When a surface O atom (bonded to H and 2 Al, and to Hf of the adsorbate; donating 2 H bonds to O; level with the adsorbate-free surface's top heavy atom; O-Al 1.86 to 2.09 Å, O-adsorbate Hf 2.25 Å) beside the adsorbed product of the step O-H* + HfI4 → O-HfI3* + HI on surface-hydroxylated (0001) α-Al2O3 (areal density of bridging OH = 15.3 nm⁻²) (coverage 0.73 per nm²) is calculated with r2SCAN+rVV10 (remark: the product may have lower forms), the d_O-H is 0.98 Å and the minimum hydrogen–acceptor distance in hydrogen bonds donated to oxygen is 2.02 Å.
When the activated complex for oxygen diffusion into the (111) face of Al3Sc terminated by aluminum and scandium (1.1 O atoms/nm², between its most stable site on the surface and that up to 2.15 Å deep) is calculated with rev-vdW-DF2, the height of O relative to the top atomic plane of the clean surface is -0.98 Å, the nearest-neighbor O–Al distance is 1.85 Å, the nearest-neighbor O–Sc distance is 2.11 Å and the Bader charge on O is -1.74 e.
We ran PBEsol ΔSCF on r2SCAN geometries on interstitial B in monoclinic HfO2 [P21/c] (charge +3, atom: Hf with 7 O at 2.02 to 2.28 Å and 1 B at 2.36 Å, 2.4 Å from the defect) (remark: such values missed their lab check, which had only other elements; the frozen core may make Hf's shifts 10 to 20% too large) and found that its ΔEB(Hf 4f) relative to the perfect crystal is 0.92 eV.
We ran r2SCAN meta-GGA on a free-standing 3.04 nm thick (110) film of NiAl [Pm-3m] (15 atomic layers, with 8.6 O atoms/nm² adsorbed in an ordered layer on the top face, 300 K, current along [1-10]) (remark: not checked against measurements) and found that its Sharvin conductance per unit width is 23.9 G₀/nm, its ballistic conductance normalised to cross-sectional area is 0.610 ×10¹⁵ S/m², its ballistic conductance per unit area normalised by its bulk value is 0.594, its conductivity relative to bulk at the same constant relaxation time is 0.452 and its G_bal/G_bal,clean along the same crystal direction is 0.682.
When the O adatom on the (111) surface of Ni [Fm-3m, #225] (unreconstructed, with the A step (close-packed, with a square microfacet), on the vicinal (557) surface with terraces 12.0 Å wide, one O per 7.3 Å of step, with O in the terrace's middle, in an fcc hollow, bonded to 3 Ni of the terrace) is calculated with DFT (PBEsol) (remark: converged only to about 0.04 eV), the change in work function (Φ − Φ_clean) is 0.12 eV.
We ran PBE0-D3(BJ) on gaseous MoO(NH2)4 and found that its total dipole moment is 1.80 D, its energy of the highest occupied molecular orbital is -6.72 eV, its computed ε_LUMO − ε_HOMO is 4.36 eV, its ZPE is 279.2 kJ/mol, its molar entropy under standard conditions of pressure, 298 K is 388 J/(mol K) and its harmonic wavenumber of the most intense infrared absorption is 680 1/cm.
When hexafluoroacetylacetone (enol) adsorbed on fluorinated wurtzite ZnO(10-10), with 11.9 F per nm² (coverage 0.75 per nm², intact) is calculated with rev-vdW-DF2//r2SCAN+rVV10 (remark: not checked against measurements; the surface is metastable, as it has a lower form; at best metastable, as a reacted form is lower in r2SCAN+rVV10; a bond of the surface opens), the adsorption energy E_ads (negative = exothermic) is -0.76 eV.
We ran RPBE//rev-vdW-DF2 on H2 adsorbed on Mo(110) already carrying 4.5 N(CH3)2 adsorbates per square nanometre (1.12 nm² cell) (remark: the same calculation in rev-vdW-DF2 missed its lab check on clean surfaces; it may split as it lands; it binds differently on the clean surface) and found that its adsorption energy penalty vs. the clean surface (positive = weaker binding) is 0.23 eV.
We ran HSE06 hybrid DFT on As_{Ga} in zinc blende AsGa (charge +1, spin 1/2, about Td symmetry, nucleus: Ga with 4 As at 2.45 to 2.46 Å, 6.18 Å from the atom with the most spin, mean of 12 alike) (remark: the isotropic part lacks core polarization) and found that its principal value of A(⁶⁹Ga) closest to zero is -1.24 MHz, its gallium-69 hyperfine parameter along the principal axis of second-strongest coupling is -1.25 MHz and its ⁶⁹Ga principal hyperfine coupling constant (largest in magnitude) is -1.48 MHz.
We ran rev-vdW-DF2 on CH2 on Cu(111) (remark: this method missed its lab check) and found that its energy of formation from CH4(g) and H2(g) is 1.81 eV.
We ran r2SCAN + Boltzmann transport with a constant mean free path on B11 ZrAg [P4/nmm] (r2SCAN structure) (remark: this method missed its lab check; a component's sign depends on the scattering that is assumed) and found that its low-field ordinary Hall constant at 295 K for a field applied along the a direction (positive if hole-like) is 1.69 ×10⁻¹⁰ m³/C, its normal Hall coefficient at 295 K in a weak magnetic field parallel to c (negative for n-type conduction) is -0.579 ×10⁻¹⁰ m³/C and its orientation-averaged normal Hall coefficient at 295 K (low field, negative for n-type conduction) is 0.936 ×10⁻¹⁰ m³/C.
When anatase TiO2:In,Ta (2 In and 2 Ta at Ti sites, 8-formula-unit cell) (lowest arrangement found, stress-free) is calculated with HSE06 on r2SCAN+rVV10 geometries (remark: the same calculation in r2SCAN+rVV10 missed its lab check; these methods wrongly put other TiO2 phases below rutile), the energy with the rutile phase taken as zero is -52.2 meV per formula unit.
We ran ωB97M-V//ωB97X-D3(BJ) on the post-reaction complex for the gas-phase ligand metathesis PtCl2(CO)2 + Zn(C2H5)2 → Pt(C2H5)Cl(CO)2 + Zn(C2H5)Cl (singlet) (remark: not checked against measurements) and found that its relative enthalpy at 298 K (vs. separated reactants) is -164.6 kJ/mol.
When the Ca-Cd-Sn compound CaCdSn [P-62m, #189] (r2SCAN structure) is calculated with HSE06 hybrid DFT (remark: its Fermi surface is small, so slight doping could change this greatly), the vF (Fermi-surface average) is 4.17 ×10⁵ m/s.
When P21/c monoclinic ZrO2 with 6.25% La and 3.12% Ce cation-site substitution and 1.56% compensating O-site vacancies (stress-free, one quasi-random Zr29La2CeO63 cell) is calculated with HSE06 on r2SCAN+rVV10 geometries (remark: not checked against measurements), the HOMO energy relative to the polar Pca2_1 phase, anion-aligned is -0.02 eV and the conduction-band-minimum shift from the polar Pca21 phase's value, anion-aligned is -0.33 eV.
We ran PBEsol ΔSCF on HSE06 geometries on the mean line of the regular O atoms inside the amorphous InGaZn4O7 in a stack of non-crystalline Al2O3 layer over a non-crystalline InGaZn4O7 underlayer (remark: one small model of the interface) and found that its O 1s core-electron binding energy (CEBE) relative to Ev of amorphous InGaZn4O7, after one-point calibration to experiment is 529.07 eV.
We ran optB88-vdW//rev-vdW-DF2 on the CCHCH2CC + O → CCHCHCC + OH reaction with all species adsorbed on Ru(0001) (remark: not checked against measurements) and found that its ΔE of reaction with adsorbates at infinite separation is 0.58 eV.
When one Na atom on free-standing monolayer h-BN with a six-atom hole (one ring) whose 6 rim atoms each carry one H is calculated with RPBE on r2SCAN+rVV10 geometries (remark: not checked against measurements), the through-plane migration barrier across the sheet from the landing site is 1.11 eV.
We ran RPBE//rev-vdW-DF2 on the reaction SiClCH3* → CH3* + SiCl* on Si-terminated TiSi(210) (axes b < c < a) and found that its reaction barrier measured from the adsorbed reactant is 1.47 eV.
When monoclinic (P21/c) Hf0.5Zr0.5O2 with La on 3.12% of the cation sites, Sc on 3.12% of the cation sites and compensating vacancies on 1.56% of the O sites (stress-free, one quasi-random Hf15Zr15LaScO63 cell) is calculated with DFT (PBEsol) (remark: not checked against measurements), the smallest of the three pseudocubic lattice parameters is 5.125 Å, the intermediate axis length of the pseudocubic unit cell is 5.204 Å and the largest pseudocubic lattice parameter is 5.294 Å.
We ran B2GP-PLYP-D3(BJ)//ωB97X-D3(BJ) on the gas-phase dissociative ionization e⁻ + CuCp(PH3) → Cu(PH3) + Cp⁺ + 2 e⁻ (remark: not checked against measurements) and found that its reaction threshold energy from thermochemistry at 0 K is 12.00 eV.
We ran r2SCAN+rVV10 on one Nb atom on suspended single-layer 1H-MoS2 with a vacancy cluster of one Mo plus three nearest-neighbour S atoms, cut from the top face (at the transition state for passing through) and found that its sheet deformation energy is 0.96 eV.
When hydroxylated rutile SnO2(110), with 4.7 terminal OH and 4.7 bridging OH per nm², after replacing 2.3 OH per nm² by F (1.29 nm² cell) is calculated with HSE06//r2SCAN+rVV10 (remark: sensitive to the slab's thickness), the vacuum-referenced VBM of the slab's upper half is -8.89 eV and the LUMO energy of the top half of the slab with respect to the vacuum level is -5.57 eV.
When a Zn atom (neighbours O at 2.06, 2.06, 2.07, 2.11 and 2.12 Å; H at 2.13 Å; nearest metal Zn at 2.77 Å; 2.13 Å from the defect) at interstitial H (charge 0; as H on metal; nearest metals Zn at 1.7 Å, Zn at 2.1 Å, Zn at 2.8 Å, Zn at 3.0 Å and Zn at 3.1 Å) in a-InZnO (In:Zn = 1:3) is calculated with LAK on r2SCAN geometries (remark: a learned potential made the glass; the structure isn't a minimum in HSE06; the isotropic part lacks core polarization; this form is never the stable one in HSE06), the ⁶⁷Zn isotropic hyperfine parameter A_iso is -17.1 MHz, the principal value of A(⁶⁷Zn) with the smallest magnitude is -13.8 MHz, the ⁶⁷Zn hyperfine tensor eigenvalue of second-largest magnitude is -17.6 MHz and the largest-magnitude principal component of the zinc-67 hyperfine interaction is -19.9 MHz.
We ran DD-RSH-CAM on As_{O} in rhombohedral BaO3Ti [R3m, #160] (remark: this method missed its lab check) and found that its ε(3+/1+) − Ev is 3.21 eV and its Ec − ε(3+/1+) is 2.09 eV.
We ran r2SCAN + spin-orbit coupling on tin tantalum sulfide (SnTa3S6) [P63/mcm, #193] (r2SCAN structure) and found that its ρλ along the a axis at constant λ is 26.4 ×10⁻¹⁶ Ω m², its ρ₀λ product along c (constant mean free path approximation) is 598 ×10⁻¹⁶ Ω m² and its constant-mean-free-path ρλ (harmonic mean over the three principal axes) is 38.7 ×10⁻¹⁶ Ω m².
When the gas-phase reaction e + ZrCl(NH2)3 → Zr(NH2)3 + Cl⁺ + 2e is calculated with ωB97M-V//ωB97X-D3(BJ) (remark: not checked against measurements), the reaction threshold energy from thermochemistry at 0 K is 18.24 eV.
When LaOsSi3 [I4mm] (r2SCAN structure) is calculated with r2SCAN meta-GGA, the specific Sharvin conductance, (001) plane is 0.523 ×10¹⁵ S/m², the specific Sharvin conductance, (100) plane is 0.368 ×10¹⁵ S/m², the specific Sharvin conductance, (110) plane is 0.354 ×10¹⁵ S/m², the specific Sharvin conductance, (101) plane is 0.400 ×10¹⁵ S/m² and the specific Sharvin conductance, (111) plane is 0.374 ×10¹⁵ S/m².
We ran ωB97M-V without VV10//ωB97X-D3(BJ) on gaseous PtBr3 (name: platinum tribromide) and found that its permanent electric dipole moment is 1.15 D.
When monatomic hydrogen adsorbed on the (100) facet of CoSi terminated by both Co and Si after adsorption of 12.8 silicon atoms per square nanometer (1.17 nm² cell) is calculated with optB88-vdW//rev-vdW-DF2 (remark: the same calculation in rev-vdW-DF2 missed its lab check on clean surfaces; the surface itself rearranges), the H2(g)-referenced formation energy is -0.28 eV and the adsorption energy penalty vs. the clean surface (positive = weaker binding) is -0.09 eV.
When the [Cu(C6H5O7)(OH)(H2O)]²⁻ anion in water (distorted square pyramidal, doublet, ligand bound by 1 alcohol OH and 2 carboxyl O, protonated at coordinated alcohol O; ligand, in any protonation state: citrate) is calculated with B3LYP-D4/C-PCM with no outer waters, the bond length r(O-H) at the H bearing the most positive charge is 0.971 Å, the zero-point energy is 406.2 kJ/mol and the number of atoms coordinated to Cu is 5.
We ran r2SCAN-D4//ωB97X-D3(BJ) on the gas-phase reaction e + WF5(NCO) → WF4(NCO) + F⁺ + 2e (remark: not checked against measurements) and found that its reaction threshold energy from thermochemistry at 0 K is 22.74 eV.